Computed values

Pb4GeSn3 (Cmm2), +3.6% uniaxial strain along [001], other dimensions held | PET-MAD-S 1.6 (machine-learned potential) | lowest optical phonon at the zone centre (negative if imaginary) 25.53 cm⁻¹
ZrRh2Ga (I4/mmm) | HSE | lowest optical phonon at the zone centre (negative if imaginary) 144.5 cm⁻¹
CsInSe2 (I-4m2) | HSE | lowest optical phonon at the zone centre (negative if imaginary) 51.14 cm⁻¹
B3N2P (I-4m2), at a pressure of 5 GPa | GGA-PBEsol | lowest optical phonon at the zone centre (negative if imaginary) 348.9 cm⁻¹ | mean lattice thermal conductivity at 300 K 232.5 W/(m K) | lattice thermal conductivity across the c axis at 300 K 260.1 W/(m K) | mean lattice thermal conductivity at 300 K with a single isotope of each element 257.5 W/(m K)